Calculated properties

Ga₄Sb₃As (P4̄3m, No. 215)
functional: PBEsol
remark: doubtful: it includes the strain energy of another functional's geometry
formation energy from the elements: -0.15 eV per atom

β-Ni₃Sb (Fm3̄m, No. 225)
functional: LAK
remark: doubtful: it includes the strain energy of another functional's geometry
formation energy from the elements: 0.01 eV per atom
observed: Ni3Sb (δ, Pmmn): formation enthalpy = -75.3 kJ/mol, or -0.195 eV/atom

SnPb4Ge5 (I-4m2)
functional: PBE
formation energy from the elements: 0.21 eV per atom

PtCoAl4 (I422)
functional: PBE
formation energy from the elements: -0.51 eV per atom

TaNbW₂S₈ (Pmm2, No. 25)
functional: SevenNet-0 (machine-learned potential)
remark: doubtful: it includes the strain energy of another functional's geometry
formation energy from the elements: -0.91 eV per atom

NbRu (R3̄m, No. 166)
functional: r²SCAN
formation energy from the elements: 0.05 eV per atom

L11 NiCu (R3̄m, No. 166)
functional: revPBE
remark: doubtful: it includes the strain energy of another functional's geometry
formation energy from the elements: 0.06 eV per atom

HgZnS2 (P3m1)
functional: optB88-vdW
formation energy from the elements: -0.75 eV per atom

Nb₂SeS (P6̄m2, No. 187)
functional: PBEsol+SOC
remark: doubtful: it includes the strain energy of another functional's geometry
formation energy from the elements: -0.90 eV per atom

HfSi₄C₃Ge₂ (P3m1, No. 156)
functional: MACE-MPA-0 (machine-learned potential)
formation energy from the elements: -0.04 eV per atom

Fe₃Ni₅Pt₈ (Amm2, No. 38)
functional: r²SCAN
remark: doubtful: it includes the strain energy of another functional's geometry
formation energy from the elements: -0.21 eV per atom

TaZrCN (R3m, No. 160)
functional: PBE
remark: doubtful: it includes the strain energy of another functional's geometry
formation energy from the elements: -1.12 eV per atom

BaCO₃ (barium carbonate) (Pnma, No. 62)
functional: r²SCAN+D3(BJ)
remark: doubtful: it includes the strain energy of another functional's geometry
formation energy from the elements: -2.40 eV per atom
observed: formation enthalpy = -1219 kJ/mol (witherite, 298 K)

Ag₃Cu₄Al₃ (P3m1, No. 156)
functional: PBEsol
formation energy from the elements: -0.02 eV per atom

VMo₂Si₆ (Fmmm, No. 69)
functional: PBE
formation energy from the elements: -0.46 eV per atom

Sm₂Mn₁₅Ni₂ (R3̄m, No. 166)
functional: PBE
formation energy from the elements: 0.03 eV per atom